DFT results

clean germanium (001) surface with a 2×1 reconstruction, neutral Bi atom on Ge's site, in-plane supercell area 1.28 nm² by rev-vdW-DF2//r²SCAN+rVV10 (remark: r2SCAN+rVV10 missed its lab check; includes a rearrangement of the surface) => segregation energy to the first (top) atomic layer from the 9th (negative = energetically favored) -1.67 eV